DFT results

Formula  Space group  Case  Functional  Remark  Electron effective mass [m0]  expt.
C14H8N2  P21  at 1.5 GPa  LDA  doubtful: this method may have relaxed the cell to another structure than the given one  2.15  -
tetragonal cadmium(II) telluride  P4₂/mnm, No. 136  sheared by +2.25% between the [001] and [110] axes  HSE  -  0.11  unstrained CdTe (zincblende, F-43m): electron mass 0.1 m_e (300 K)
Sn3Ge2SiN8  R3m  -  GLLB-SC  -  0.21  -
BaSrS2O8  P-3m1  -  LMBJ  -  0.86  -